Computed values

Within r2SCAN, BaZn2(PO4)2 (space group P21/c) is found to have a barium electric field gradient (V$_{zz}$) of -7.09 ×10²¹ V/m², a η of the EFG at Ba of 0.97, an absolute value of eQV_zz/h at the barium nucleus of 40.5 MHz and a highest NQR transition frequency for Ba of 23.2 MHz.
Within r2SCAN, triclinic CuRu$_{2}$P$_{4}$O$_{14}$ (space group #2) is found to have a copper electric field gradient (V$_{zz}$) of -4.27 ×10²¹ V/m², a η of the EFG at Cu of 0.19, an absolute value of eQV_zz/h at the copper nucleus of 22.7 MHz and a highest NQR transition frequency for Cu of 11.4 MHz.
rhombohedral TmKS$_{2}$ (space group #166) was studied in r2SCAN, where its potassium electric field gradient (V$_{zz}$) equals -2.13 ×10²¹ V/m², its η of the EFG at K equals 0.00, its absolute value of eQV_zz/h at the potassium nucleus equals 3.10 MHz, its highest NQR transition frequency for K equals 1.55 MHz, its sulfur electric field gradient (V$_{zz}$) equals -0.156 ×10²¹ V/m² and its η of the EFG at S equals 0.00.
rhombohedral Gd$_{2}$Cs$_{3}$Br$_{9}$ (space group #167) was studied in r²SCAN+rVV10, where its cesium electric field gradient (V$_{zz}$) equals -1.87 ×10²¹ V/m², its η of the EFG at Cs equals 0.05, its absolute value of eQV_zz/h at the cesium nucleus equals 0.155 MHz, its highest NQR transition frequency for Cs equals 0.033 MHz, its gadolinium electric field gradient (V$_{zz}$) equals 4.94 ×10²¹ V/m² and its η of the EFG at Gd equals 0.00.
Within r2SCAN, YTiIr (space group P4/nmm) is found to have an yttrium electric field gradient (V$_{zz}$) of -0.29 ×10²¹ V/m², a η of the EFG at Y of 0.00, a titanium electric field gradient (V$_{zz}$) of 1.74 ×10²¹ V/m², a η of the EFG at Ti of 0.00, an absolute value of eQV_zz/h at the titanium nucleus of 10.4 MHz and a highest NQR transition frequency for Ti of 2.23 MHz.
orthorhombic CaAl$_{2}$Si$_{2}$O$_{7}$(OH)$_{2}$·H$_{2}$O (space group #63) was studied in r2SCAN, where its calcium electric field gradient (V$_{zz}$) equals -1.41 ×10²¹ V/m², its η of the EFG at Ca equals 0.01, its absolute value of eQV_zz/h at the calcium nucleus equals 1.39 MHz, its highest NQR transition frequency for Ca equals 0.298 MHz, its aluminum electric field gradient (V$_{zz}$) equals 1.68 ×10²¹ V/m² and its η of the EFG at Al equals 0.39.
Within r2SCAN, tetragonal HfCeGe$_{2}$O$_{8}$ (space group #119) is found to have a cerium electric field gradient (V$_{zz}$) of 13.9 ×10²¹ V/m², a η of the EFG at Ce of 0.00, a hafnium electric field gradient (V$_{zz}$) of 6.85 ×10²¹ V/m², a η of the EFG at Hf of 0.00, an absolute value of eQV_zz/h at the hafnium nucleus of 558 MHz and a highest NQR transition frequency for Hf of 120 MHz.
monoclinic PbCaTl$_{2}$Br$_{6}$ (space group #14) was studied in r²SCAN+rVV10, where its lead electric field gradient (V$_{zz}$) equals 3.13 ×10²¹ V/m² and its η of the EFG at Pb equals 0.89.
rhombohedral La$_{3}$Ba$_{5}$Se$_{8}$ (space group #166) was studied in r²SCAN+rVV10, where its lanthanum electric field gradient (V$_{zz}$) equals 1.77 ×10²¹ V/m², its η of the EFG at La equals 0.72, its absolute value of eQV_zz/h at the lanthanum nucleus equals 8.82 MHz and its highest NQR transition frequency for La equals 1.79 MHz.
Within r2SCAN, orthorhombic Ag$_{2}$NdTlS$_{3}$ (space group #62) is found to have a thallium electric field gradient (V$_{zz}$) of -4.04 ×10²¹ V/m² and a η of the EFG at Tl of 0.27.
Within r2SCAN, rhombohedral AgH$_{3}$F$_{4}$ (space group #167) is found to have a silver electric field gradient (V$_{zz}$) of 2.97 ×10²¹ V/m², a η of the EFG at Ag of 0.00, a hydrogen electric field gradient (V$_{zz}$) of 2.37 ×10²¹ V/m², a η of the EFG at H of 0.02, an absolute value of eQV_zz/h at the hydrogen nucleus of 0.164 MHz and a highest NQR transition frequency for H of 0.124 MHz.
Within r2SCAN, monoclinic Pd$_{8}$SiTe$_{2}$ (space group #12) is found to have a silicon electric field gradient (V$_{zz}$) of -2.12 ×10²¹ V/m², a η of the EFG at Si of 0.83, a tellurium electric field gradient (V$_{zz}$) of 5.04 ×10²¹ V/m² and a η of the EFG at Te of 0.89.
cubic Al$_{2}$CrTa$_{3}$C (space group #227) was studied in r2SCAN, where its tantalum electric field gradient (V$_{zz}$) equals -20.4 ×10²¹ V/m², its η of the EFG at Ta equals 0.68, its absolute value of eQV_zz/h at the tantalum nucleus equals 1567 MHz, its highest NQR transition frequency for Ta equals 320 MHz, its chromium electric field gradient (V$_{zz}$) equals 1.45 ×10²¹ V/m² and its η of the EFG at Cr equals 0.00.
Within r²SCAN+rVV10, orthorhombic CuDyBaTe$_{3}$ (space group #63) is found to have a barium electric field gradient (V$_{zz}$) of -2.21 ×10²¹ V/m², a η of the EFG at Ba of 0.74, an absolute value of eQV_zz/h at the barium nucleus of 12.6 MHz, a highest NQR transition frequency for Ba of 6.85 MHz, a copper electric field gradient (V$_{zz}$) of -0.57 ×10²¹ V/m² and a η of the EFG at Cu of 0.96.
Within r²SCAN+rVV10, tetragonal MgYSb (space group #139) is found to have an antimony electric field gradient (V$_{zz}$) of 2.03 ×10²¹ V/m², a η of the EFG at Sb of 0.00, an absolute value of eQV_zz/h at the antimony nucleus of 26.6 MHz and a highest NQR transition frequency for Sb of 7.98 MHz.
Within r2SCAN, monoclinic TaTi$_{2}$YO$_{8}$ (space group #12) is found to have a tantalum electric field gradient (V$_{zz}$) of 16.0 ×10²¹ V/m², a η of the EFG at Ta of 0.11, an absolute value of eQV_zz/h at the tantalum nucleus of 1226 MHz and a highest NQR transition frequency for Ta of 262 MHz.
Within r2SCAN, orthorhombic AgYSe$_{2}$ (space group #19) is found to have a silver electric field gradient (V$_{zz}$) of 6.49 ×10²¹ V/m², a η of the EFG at Ag of 0.15, an yttrium electric field gradient (V$_{zz}$) of -0.92 ×10²¹ V/m² and a η of the EFG at Y of 0.95.
hexagonal PdV$_{2}$C (space group #194) was studied in r2SCAN, where its vanadium electric field gradient (V$_{zz}$) equals 1.19 ×10²¹ V/m², its η of the EFG at V equals 0.00, its absolute value of eQV_zz/h at the vanadium nucleus equals 1.49 MHz, its highest NQR transition frequency for V equals 0.320 MHz, its palladium electric field gradient (V$_{zz}$) equals 2.98 ×10²¹ V/m² and its η of the EFG at Pd equals 0.00.
Within r²SCAN+rVV10, tetragonal PaFr$_{3}$Se$_{8}$ (space group #121) is found to have a protactinium electric field gradient (V$_{zz}$) of -20.9 ×10²¹ V/m² and a η of the EFG at Pa of 0.00.
orthorhombic Sn$_{3}$Ca$_{5}$Sr$_{2}$N$_{2}$ (space group #65) was studied in r2SCAN, where its strontium electric field gradient (V$_{zz}$) equals -8.22 ×10²¹ V/m², its η of the EFG at Sr equals 0.09, its absolute value of eQV_zz/h at the strontium nucleus equals 60.6 MHz, its highest NQR transition frequency for Sr equals 10.1 MHz, its nitrogen electric field gradient (V$_{zz}$) equals 1.29 ×10²¹ V/m² and its η of the EFG at N equals 0.65.
Sc4AlC2Sb (space group P-6m2) was studied in r2SCAN, where its antimony electric field gradient (V$_{zz}$) equals -35.8 ×10²¹ V/m², its η of the EFG at Sb equals 0.00, its absolute value of eQV_zz/h at the antimony nucleus equals 470 MHz and its highest NQR transition frequency for Sb equals 141 MHz.
orthorhombic In$_{2}$Rb$_{3}$Sb$_{3}$ (space group #63) was studied in r²SCAN+rVV10, where its indium electric field gradient (V$_{zz}$) equals 2.96 ×10²¹ V/m², its η of the EFG at In equals 0.37, its absolute value of eQV_zz/h at the indium nucleus equals 55.3 MHz and its highest NQR transition frequency for In equals 9.11 MHz.
K3MoF8 (space group C2/c) was studied in r²SCAN+U, where its molybdenum electric field gradient (V$_{zz}$) equals -12.4 ×10²¹ V/m², its η of the EFG at Mo equals 0.35, its absolute value of eQV_zz/h at the molybdenum nucleus equals 6.58 MHz and its highest NQR transition frequency for Mo equals 1.93 MHz.
Within r2SCAN, TaMnRh2 (space group I4/mmm) is found to have a tantalum electric field gradient (V$_{zz}$) of -1.73 ×10²¹ V/m², a η of the EFG at Ta of 0.00, an absolute value of eQV_zz/h at the tantalum nucleus of 133 MHz, a highest NQR transition frequency for Ta of 28.4 MHz, a manganese electric field gradient (V$_{zz}$) of -0.56 ×10²¹ V/m² and a η of the EFG at Mn of 0.00.